First-principles data

Ni3Sb2 (Ibam), on the lattice of Pd3Sb2 by r²SCAN → mean NN distance 2.606 Å, average nearest-neighbor distance at the 10-coordinate Ni site 2.843 Å